Compound; Symmetry; System; Functional; Remark; Result
amorphous Si3N4 surface with 4.3 NH2 nm⁻² and 4.3 NH nm⁻²; -; "MoCl5 adsorbed on a full inhibitor layer of CF3COOH (bound by CF3COOH + NH2* → C2O2F3* + NH3; 3.4 per nm²), 1.16 nm² supercell, gas pressure 10 Pa"; transition-state theory on optB88-vdW//r2SCAN+rVV10; "not checked against measurements; one patch of a glass that a learned potential made; the slab has a lower form; with estimated vibrations"; log10 of the equilibrium fractional coverage by the intact molecule, ignoring reactions (400 °C) -7.4
BN; F-43m; 1/6[11-2](111) slip, glide set, 2% biaxial compressive strain in the slip plane; PBEsol on r2SCAN geometries; not checked against measurements; "unstable stacking fault energy (relaxed only along the normal) 4139 mJ/m²; fault energy after the whole slip (relaxed only along the normal) 121 mJ/m²"
amorphous indium gallium zinc oxide with an atomic ratio of In:Ga:Zn = 2:1:2; -; defects: none; LAK on r2SCAN geometries; "such values missed their lab check; a learned potential made the glass"; "mean size of the quadrupole coupling C_Q of ¹⁷O (mean over 4 quenched samples) 2.97 MHz; mean size of the quadrupole coupling C_Q of ¹⁷O (lowest of 4 quenched samples) 2.86 MHz; mean size of the quadrupole coupling C_Q of ¹⁷O (highest of 4 quenched samples) 3.16 MHz; scatter (1σ) of the mean size of the quadrupole coupling C_Q of ¹⁷O (over 4 quenched samples) 0.13 MHz; mean size of the quadrupole coupling C_Q of ⁶⁷Zn (mean over 4 quenched samples) 21.9 MHz; mean size of the quadrupole coupling C_Q of ⁶⁷Zn (lowest of 4 quenched samples) 19.8 MHz"
clean Rh(111); -; "surface Rh atom (bonded to 9 Rh, and to Se of the adsorbate; 0.1 Å above the adsorbate-free surface's top heavy atom) beside intact adsorbed H2Se, 1.01 nm⁻² coverage"; RPBE ΔSCF on r2SCAN+rVV10 geometries; "its lab check passed, but had no case like this; at best metastable, as a reacted form is lower"; "core-level Rh 3d5/2 binding energy (from the Fermi level, calibrated to one measured line) 307.09 eV; core-level Rh 3d5/2 binding-energy shift (relative to the substrate's own line) -0.13 eV"